First-principles data

crystal	space group	method	energy of mixing from Sc3Ir2Sn and Sc3Co2Sn in the P4/mmm structure [meV/atom]	Poisson's ratio (Hill average)	longitudinal speed of sound in a polycrystal [km/s]	transverse speed of sound in a polycrystal [km/s]	elastic Debye temperature [K]
Sc6CoIr3Sn2	No. 107	DFT-PBEsol	-3.656	0.300	4.460	2.384	302.2